Simulation summary

compound & symmetry & system & theory & remark & result \\
\hline
AlCl on Al/Ni-terminated NiAl(110) with 10.7 preadsorbed O atoms/nm² & - & 0.94 nm² cell & rev-vdW-DF2 & this method missed its lab check on clean surfaces & adsorption energy (negative if bound) -4.01 eV; change in adsorption energy from the clean surface (positive if weaker) -1.68 eV \\
OH/γ-TiAl(110) (Al-terminated) & - & - & optB88-vdW//rev-vdW-DF2 & the same calculation in rev-vdW-DF2 missed its lab check & formation energy (against H2O(g) and H2(g)) -1.35 eV \\
pseudomorphic Ti/Pt(111) & - & - & rev-vdW-DF2 & the same calculation in r2SCAN+rVV10 missed its lab check on wetting & energy per atom to add monolayer 1 from the unstrained bulk metal (negative if it wets) -0.62 eV; energy per atom to add monolayer 2 from the unstrained bulk metal -0.16 eV; energy per atom to add monolayer 3 from the unstrained bulk metal 0.13 eV; change in surface energy from the first monolayer, against the bulk metal -1.47 J/m²; binding energy per atom of the first monolayer against free atoms (positive if bound) 6.01 eV; energy per atom to bury the first monolayer under the substrate's top layer -1.50 eV \\
ClF3 on clean amorphous InGaZnO4 & - & coverage 0.86 per nm², reacted: split into F2Cl (on In and O) and F (on Zn), 1 Cl-F bond opened & HSE06-D3//r2SCAN+rVV10 & not checked against measurements; one small patch, and a learned potential made the glass; other products may be lower & reactive adsorption energy from the gas (negative if exothermic) -2.70 eV \\
amorphous Si3N4 with 4.3 NH2 and 4.3 NH per nm² & - & band of the bend of NH bonded to two Si (the highest in wavenumber of 3 such; one mode per cell), 1.2 nm² cell & DFT (PBEsol) & such values missed their lab check in r2SCAN+rVV10; one small patch, and a learned potential made the glass & harmonic wavenumber 1138 cm-1 \\
the intermediate in the aqueous cleavage of the In-O bond of In(OH)2(H2O)-OSn(OH)3 (a cluster model of an oxide of In, Ga, Zn or Sn, such as IGZO or ITO) by HCl & - & 3 further explicit waters, etchant at 1 mol/L, its parts already together, a path on which the metal first binds the new group; at this point: with the bond whole and a new group other than water on the metal & B3LYP-D4/C-PCM & - & In-O distance (bond to the leaving group) 2.189 Å; In-Cl distance (new bond) 2.489 Å; angle between the new bond and the bond to the leaving group 89 degrees \\
bare monoclinic ZrO2(-111) & - & surface Zr atom (bonded to 5 O, and to 2 F of the adsorbate; 0.8 Å below the adsorbate-free surface's top heavy atom) beside reacted ClF3 (split into ClF (on O and Zr) and 2 × F (on Zr)), coverage 0.75 per nm² & HSE06 ΔSCF on r2SCAN+rVV10 geometries & its lab check passed, but had no case like this; other products may be lower; less sure for a transition metal in a compound & core-level Zr 3d5/2 binding-energy shift (relative to the substrate's own line) 0.24 eV \\
a 4-layer stack of GaS in AbbA BccB CaaC AbbA stacking & - & sites lettered from the bottom, anions in capitals & rev-vdW-DF2 with spin-orbit coupling & not checked against measurements & theoretical band gap 1.74 eV \\
3C-silicon carbide & F-43m, no. 216 & Sb_C center, charge +1, no free-carrier scattering, 1e20 defects/cm³, 300 K, relaxation-time approximation & PBEsol (partly with r2SCAN force constants) + T-matrix and Boltzmann transport & the same calculation in r2SCAN missed its lab check on dopants that give free carriers; the defect's scattering is probably a little low; may not be converged in the phonon mesh & phonon frequency (below which 50% of the heat is carried) 2.9 THz; phonon mean free path (below which 50% of the heat is carried) 240 nm \\
the gas-phase oxidative addition RhCp + SiH2Cl2 → Rh(SiH2Cl)CpCl & - & - & PBE0-D3(BJ)//ωB97X-D3(BJ) & the same calculation in ωB97M-V missed its lab check on activation energies & transition-state enthalpy at 298 K (relative to the separated reactants, singlet path, step 2 of 2) -127.2 kJ/mol \\
the gas-phase ion-pair formation e⁻ + SiCl2(NEtMe) → SiCl(NEtMe)⁺ + Cl⁻ + e⁻ & - & - & r2SCAN-D4//ωB97X-D3(BJ) & not checked against measurements & thermochemical threshold energy at 0 K 7.51 eV \\
atomic S adsorbed on the clean TiN(100) surface & - & coverage 0.86 per nm² & r2SCAN+rVV10 & this method missed its lab check; a bond of the surface opens & adsorption energy (negative if bound) -4.28 eV \\
Ga2O3 with an amorphous structure & - & O atom (neighbours Ga at 1.87 Å (which has 4 O), Ga at 1.91 Å (4 O), Ga at 1.93 Å (5 O); 2.3 Å from the defect) at an O vacancy (charge +2; the missing O was bonded to 3 Ga; nearest metals Ga at 2.0 Å, Ga at 2.1 Å, Ga at 2.7 Å, Ga at 3.0 Å and Ga at 3.0 Å) & LAK with a full core hole on r2SCAN geometries & such values missed their lab check; a learned potential made the glass & shift of the onset of the O K-edge absorption (relative to the same atom without the defect) 0.45 eV; shift of the centroid of the O K-edge absorption (relative to the same atom without the defect) 0.11 eV \\
decomposition SiOCH3* ⟶ CH3O* + Si* over Si-terminated TaSi2(10-12) & - & - & harmonic transition-state theory on rev-vdW-DF2 & this method missed its lab check on barriers & log10 of the forward rate constant in s⁻¹ (200 °C) 3.8; log10 of the forward rate constant in s⁻¹ (300 °C) 5.2; log10 of the forward rate constant in s⁻¹ (400 °C) 6.1; log10 of the backward rate constant in s⁻¹ (300 °C, per site at unit coverages) 4.5 \\
the aqueous equilibrium [SiO(OH)3]⁻ + C2H2O4 ⇌ [Si(C2O4)(OH)3]⁻ + H2O & - & ligand, in any protonation state: oxalate & ωB97M-V/SMD//B3LYP-D4 with 12 explicit outer waters plus a DLPNO-CCSD(T) correction found without them & not checked against measurements, and ωB97M-V/SMD's mean absolute error on binding constants is 1.8 log units & log10 of the equilibrium constant at 25 °C 5.2 \\
the gas-phase reaction MgCp2(SMe2) → MgCp2 + Me2S & - & - & CCSD(T)//PBE0-D3(BJ) & not checked against measurements & bond dissociation enthalpy at 298 K 14.4 kJ/mol \\
silicon-I & - & As_i center & r2SCAN meta-GGA & may be far off, from a poor partition & Bader charge of the As atom (defect charge +1) -0.77 e; Bader charge of the As atom (defect charge 0) -0.80 e; Bader charge of the As atom (defect charge -1) -1.00 e \\
SiIOH on Ru/Si-terminated RuSi(110) (CsCl prototype) & - & - & rev-vdW-DF2 & this method missed its lab check & formation energy (against H2O(g), SiH4(g), HI(g) and H2(g)) -2.73 eV \\
shandite-type Pb2Rh3Se2 & - & r2SCAN structure & LAK + Boltzmann transport with a constant mean free path & the same calculation in r2SCAN missed its lab check; the mean Hall coefficient's sign depends on the scattering that is assumed & apparent carrier density from the size of the mean Hall coefficient at 295 K 2.20 ×10²² cm⁻³; Hall mobility at 295 K per nm of mean free path 1.00 cm²/(V s) \\
a 5-layer stack of WSe2 in AbA CaC AbA BcB CbC stacking & - & sites lettered from the bottom, anions in capitals & optB86b-vdW & not checked against measurements & theoretical band gap 1.07 eV \\
rocksalt AlN co-doped with 2.08% Be on the cation sublattice and 2.08% O on the anion sublattice & - & stress-free, one quasi-random Al47BeN47O cell & HSE06 on r2SCAN+rVV10 geometries & not checked against measurements & highest filled level relative to the wurtzite phase's (aligned at the anions) 0.88 eV; lowest empty level relative to the wurtzite phase's (aligned at the anions) 1.37 eV \\
Σ15 (5-12)[11-2] symmetric tilt grain boundary in CsCl-type RuAl & - & - & DFT (PBEsol) & not checked against measurements & grain boundary energy 1.703 J/m² \\
isolated neutral Te–Pt diatomic system & - & lowest electronic state found, classical scattering by the repulsive part of the potential, by centre-of-mass energy & scalar-relativistic LDA & not checked against measurements & momentum-transfer cross section (at 100 eV) 5.62 Å²; momentum-transfer cross section (at 300 eV) 3.79 Å²; momentum-transfer cross section (at 1000 eV) 2.20 Å²; momentum-transfer cross section (at 3000 eV) 1.24 Å² \\
amorphous In-Ga-Zn oxide (In:Ga:Zn = 5:1:6) & - & O atom (neighbours In at 2.09 Å (which has 4 O), In at 2.15 Å (5 O), In at 2.21 Å (5 O), In at 2.44 Å (6 O); 1.77 Å from the defect) at an O vacancy (charge +2; the missing O was bonded to 4 In; nearest metals In at 1.7 Å, In at 2.1 Å, In at 2.3 Å, In at 2.5 Å and Zn at 3.2 Å), 1 eV broadening, energy scale calibrated to ZnO's measured peak & r2SCAN with half a core hole & not checked against measurements; a learned potential made the glass; includes a lasting rearrangement of the glass & peak cross-section of the O K-edge absorption (1st of 4 peaks) 1.31 Mb; peak cross-section of the O K-edge absorption (2nd of 4 peaks) 0.68 Mb; peak cross-section of the O K-edge absorption (3rd of 4 peaks) 0.64 Mb; peak cross-section of the O K-edge absorption (4th of 4 peaks) 0.53 Mb \\
single Ru adatom at a type-A step edge (square microfacet) of Ru(0001) with every third edge atom replaced by Ta & - & - & transition-state theory on PBEsol & the same calculation in r2SCAN+rVV10 missed its lab check on barriers; the added element's arrangement is assumed & rate per path of hopping along the step's foot (25 °C) 8.2e-09 s⁻¹; rate per path of hopping along the step's foot (100 °C) 0.00013 s⁻¹; rate per path of hopping along the step's foot (250 °C) 7.8 s⁻¹; rate per path of hopping along the step's foot (400 °C) 3500 s⁻¹ \\
Mo-adatom-covered hexagonal MoSi2(10-11) (Si-terminated) & - & 1.07 nm² cell & RPBE//rev-vdW-DF2 & not checked against measurements; lies above a mixture of thinner and denser layers in rev-vdW-DF2 & mean formation energy per adsorbate (16.9 per nm², against Mo(s)) 0.60 eV; mean formation energy per adsorbate (17.8 per nm², against Mo(s)) 0.60 eV \\
GaMe3 adsorbed on bare AlN(10-10) & - & coverage 1.08 per nm², intact & HSE06-D3//r2SCAN+rVV10 & not checked against measurements; partly dissociated, with a bond stretched by over 18%; at best metastable, as a reacted form is lower in r2SCAN+rVV10 & adsorption energy (negative if bound) -2.28 eV \\
BuSH adsorbed on hydroxylated monoclinic HfO2(-111), with 2.3 terminal OH and 2.3 bridging OH per nm² & - & coverage 0.76 per nm², intact & r2SCAN+rVV10 & - & net Bader charge on the adsorbate 0.04 e; vacuum level shift on adsorption -0.29 eV \\
non-crystalline Al2O3 with 7.2 surface OH groups per square nanometer & - & H2 adsorbed on a full inhibitor layer of acetic acid (bound by AcOH + OH* → C2H3O2* + H2O; 5.4 per nm²), 1.11 nm² cell, gas at 10 Pa & transition-state theory on r2SCAN+rVV10 & this method missed its lab check on layers' densities and losses; one patch of a glass that a learned potential made; the reference surface relaxed to a lower form; the slab has a lower form & log10 of the equilibrium fractional coverage by the intact molecule, ignoring reactions (250 °C) -7.8 \\
fragmentation pathway [TaCl4(NH2)]⁺ → TaCl3(NH2) + [Cl]⁺ (gas phase) & - & - & ωB97M-V//ωB97X-D3(BJ) & not checked against measurements & dissociation energy at 0 K 7.30 eV \\
polar orthorhombic (Pca21) ZrO2 with Gd on 3.12% of the cation sites and Nb on 3.12% of the cation sites & - & stress-free, one quasi-random Zr30GdNbO64 cell, uniform polarization reversal with oxygen crossing the cation planes, through Pbcm & r2SCAN+rVV10 & not checked against measurements & switching barrier 126.7 meV per formula unit; energy of the reversed state relative to the start, with the dopants left in place 0.3 meV per formula unit; spontaneous polarization (half the charge switched along c) 66.4 μC/cm² \\
substrate-free film of 4 cation layers cut parallel to (001) from crystalline SnO2 of the α-PbO2 structure type (Pbcn) & - & indexed on a 4.7 × 5.7 × 5.2 Å cell, bare & one-shot HSE06 on r2SCAN+rVV10 orbitals and geometries & not checked against measurements; it may have no barrier to the lower form; only metastable & surface energy (mean of both faces) 1.57 J/m2; energy relative to the bulk rutile (P42/mnm) phase 722.7 meV per cation \\